monoclinic HfO2 (space group P21/c), Sn on Hf's site next to interstitial Cu, charge +2, spin 1/2, about C1 symmetry, nucleus: Hf with 7 O at 2.05 to 2.21 Å, 2.96 Å from the atom with the most spin by PBEsol on HSE06 geometries (remark: hardly checked against measurements for such a metal; the isotropic part lacks core polarization) => isotropic hyperfine coupling constant of ¹⁷⁷Hf -4.27 MHz, ¹⁷⁷Hf anisotropic hyperfine parameter b (A∥ = a + 2b) 0.21 MHz
ordered Hf0.5Zr0.5O2 (space group Pc), F–Y defect pair (F_O–Y_Hf), polar orthorhombic phase, Hf and Zr in alternate (001) planes, charge -1, spin 1/2, on the O site with 1 Hf and 2 Zr at a mean 2.11 Å, about C1 symmetry, nucleus: Hf with 7 O at 2.06 to 2.23 Å, 3.39 Å from the atom with the most spin by PBEsol on HSE06 geometries (remark: hardly checked against measurements for such a metal; this charge is never the stable one; the isotropic part lacks core polarization) => isotropic hyperfine coupling constant of ¹⁷⁷Hf 26.1 MHz, ¹⁷⁷Hf anisotropic hyperfine parameter b (A∥ = a + 2b) -0.97 MHz